{"compound": "C6H5N3O", "space_group": "P21/c", "method": "r2SCAN+rVV10", "electrons per atom (filled shells, N 2p)": 3.6, "band centre from the valence band top (filled shells, N 2p) [eV]": -5.48}
{"compound": "Cu1 Fe1 Ga2 Ir4", "space_group": "P4/mmm", "method": "DFT (r2SCAN)", "electrons per atom (filled shells, Ga 4s)": 1.2, "band centre from the Fermi level (filled shells, Ga 4s) [eV]": -7.96, "electrons per atom (filled shells, Ga 4p)": 2.4, "band centre from the Fermi level (filled shells, Ga 4p) [eV]": -4.69}
{"compound": "holmium antimonide", "space_group": "Fm-3m", "method": "r2SCAN+rVV10", "electrons per atom (filled shells, Ho 5d)": 2.0, "electrons per atom (filled shells, Sb 5s)": 1.5, "band centre from the Fermi level (filled shells, Sb 5s) [eV]": -9.19, "electrons per atom (filled shells, Sb 5p)": 3.9, "band centre from the Fermi level (filled shells, Sb 5p) [eV]": -2.33}
{"compound": "Sc3 Sn2 Zn4", "space_group": "C2/m", "method": "DFT (r2SCAN)", "electrons per atom (filled shells, Sc 3d)": 2.1, "band centre from the Fermi level (filled shells, Sc 3d) [eV]": -1.70, "electrons per atom (filled shells, Zn 3d)": 9.9, "band centre from the Fermi level (filled shells, Zn 3d) [eV]": -7.62, "electrons per atom (filled shells, Sn 5s)": 1.5, "band centre from the Fermi level (filled shells, Sn 5s) [eV]": -8.08}
{"compound": "Cl12 Cs4 Ge3 Pb1", "space_group": "Im-3m", "method": "r2SCAN+rVV10", "electrons per atom (filled shells, Cs 5p)": 6.0, "band centre from the valence band top (filled shells, Cs 5p) [eV]": -8.65, "electrons per atom (filled shells, Pb 6s)": 1.9, "band centre from the valence band top (filled shells, Pb 6s) [eV]": -7.70, "electrons per atom (filled shells, Pb 6p)": 1.4, "electrons per atom (filled shells, Ge 4s)": 1.9}
{"compound": "RbAc2CuS4", "space_group": "Cmcm", "method": "r2SCAN+rVV10", "electrons per atom (filled shells, Rb 4p)": 6.0, "band centre from the valence band top (filled shells, Rb 4p) [eV]": -10.61, "electrons per atom (filled shells, Cu 3d)": 9.8, "band centre from the valence band top (filled shells, Cu 3d) [eV]": -1.28, "electrons per atom (filled shells, Ac 6d)": 1.8, "electrons per atom (filled shells, Ac 5f)": 0.5}
{"compound": "Rh5 Si2 Sn1 Y2", "space_group": "P4/mbm", "method": "DFT (r2SCAN)", "electrons per atom (filled shells, Y 4d)": 2.0, "band centre from the Fermi level (filled shells, Y 4d) [eV]": -3.37, "electrons per atom (filled shells, Rh 4d)": 8.4, "band centre from the Fermi level (filled shells, Rh 4d) [eV]": -3.19, "electrons per atom (filled shells, Sn 5s)": 1.3, "band centre from the Fermi level (filled shells, Sn 5s) [eV]": -8.32}
{"compound": "TmIr", "space_group": "Pm-3m", "method": "DFT (r2SCAN)", "electrons per atom (filled shells, Tm 5d)": 2.2, "band centre from the Fermi level (filled shells, Tm 5d) [eV]": -3.11, "electrons per atom (filled shells, Ir 5d)": 8.1, "band centre from the Fermi level (filled shells, Ir 5d) [eV]": -2.79}
{"compound": "Li4BiCuO6", "space_group": "C2", "method": "DFT (r2SCAN)", "electrons per atom (filled shells, O 2p)": 5.1, "band centre from the valence band top (filled shells, O 2p) [eV]": -2.22}
{"compound": "Cu1 Li1 Na3 O6 Te1", "space_group": "C2", "method": "r2SCAN+U", "electrons per atom (filled shells, O 2p)": 5.2, "band centre from the valence band top (filled shells, O 2p) [eV]": -2.49}
{"compound": "Rh1 Sb2 Sc6", "space_group": "P-62m", "method": "DFT (r2SCAN)", "electrons per atom (filled shells, Sc 3d)": 1.8, "band centre from the Fermi level (filled shells, Sc 3d) [eV]": -1.73, "electrons per atom (filled shells, Rh 4d)": 8.4, "band centre from the Fermi level (filled shells, Rh 4d) [eV]": -2.92, "electrons per atom (filled shells, Sb 5s)": 1.6, "band centre from the Fermi level (filled shells, Sb 5s) [eV]": -10.13}
{"compound": "Bi1 Os1 Se1", "space_group": "P2_1/c", "method": "DFT (r2SCAN)", "electrons per atom (filled shells, Bi 6s)": 1.8, "band centre from the valence band top (filled shells, Bi 6s) [eV]": -10.97, "electrons per atom (filled shells, Bi 6p)": 3.1, "band centre from the valence band top (filled shells, Bi 6p) [eV]": -3.06, "electrons per atom (filled shells, Os 5d)": 7.1, "band centre from the valence band top (filled shells, Os 5d) [eV]": -2.32}
{"compound": "Cu2ZrTeSeS", "space_group": "C2/m", "method": "DFT (r2SCAN)", "electrons per atom (filled shells, Cu 3d)": 9.7, "band centre from the Fermi level (filled shells, Cu 3d) [eV]": -3.00, "electrons per atom (filled shells, Zr 4d)": 2.8, "band centre from the Fermi level (filled shells, Zr 4d) [eV]": -3.56, "electrons per atom (filled shells, Te 5s)": 1.8, "band centre from the Fermi level (filled shells, Te 5s) [eV]": -11.52}
{"compound": "YCoGa", "space_group": "C2/m", "method": "DFT (r2SCAN)", "electrons per atom (filled shells, Y 4d)": 2.1, "band centre from the Fermi level (filled shells, Y 4d) [eV]": -2.25, "electrons per atom (filled shells, Co 3d)": 7.8, "band centre from the Fermi level (filled shells, Co 3d) [eV]": -2.20, "electrons per atom (filled shells, Ga 4s)": 1.2, "band centre from the Fermi level (filled shells, Ga 4s) [eV]": -6.77}
{"compound": "YCo6Ge6", "space_group": "Immm", "method": "DFT (r2SCAN)", "electrons per atom (filled shells, Y 4d)": 2.5, "band centre from the Fermi level (filled shells, Y 4d) [eV]": -3.88, "electrons per atom (filled shells, Co 3d)": 8.0, "band centre from the Fermi level (filled shells, Co 3d) [eV]": -1.96, "electrons per atom (filled shells, Ge 4s)": 1.4, "band centre from the Fermi level (filled shells, Ge 4s) [eV]": -9.33}
{"compound": "C3 Hf4 N1", "space_group": "Pm-3m", "method": "DFT (r2SCAN)", "electrons per atom (filled shells, Hf 5d)": 2.6, "band centre from the Fermi level (filled shells, Hf 5d) [eV]": -4.20, "electrons per atom (filled shells, C 2p)": 3.4, "band centre from the Fermi level (filled shells, C 2p) [eV]": -3.46, "electrons per atom (filled shells, N 2p)": 4.1, "band centre from the Fermi level (filled shells, N 2p) [eV]": -5.03}